* ZnMg<sub>3</sub>Se<sub>2</sub>S<sub>2</sub> (Cmmm): PET-OMAD-S (machine-learned potential) (remark: doubtful: the cell and its end members may not have kept one structure) energy of mixing from Mg3ZnS4 and Mg3ZnSe4 in the Cmmm structure 27.04 meV/atom